Computed values

Task: estimate the RPBE on r²SCAN geometries result for ruthenium monosilicide [Pm-3m, cubic].
Answer: formation energy per atom -0.60 eV per atom
As measured, RuSi (phase not stated) has a formation enthalpy of -84.5 kJ/mol, or -0.438 eV/atom (298 K).

Task: estimate the RPBE on rescaled r²SCAN geometries result for Ta₅N₆ [P6₃/mcm, hexagonal].
Answer: formation energy per atom -0.93 eV per atom